First-principles data

Calculations on MgCd<sub>5</sub>Te<sub>6</sub> (C2/m, #12) with r2SCAN yield a density of 6.624 g/cm³, a mean distance to the nearest neighbour of 2.930 Å, a lattice constant a of 22.52 Å, a lattice constant b of 4.285 Å, a lattice constant c of 7.439 Å and a β of the conventional cell of 109.2 °.
With PBEsol, we obtain for Nb3Pt2Al7 (Fmmm) a density of 7.596 g/cm³, a mean distance to the nearest neighbour of 2.742 Å, a lattice constant a of 5.562 Å, a lattice constant b of 8.108 Å, a lattice constant c of 16.63 Å and a mean distance from the Pt site to its 12 nearest neighbours of 2.811 Å.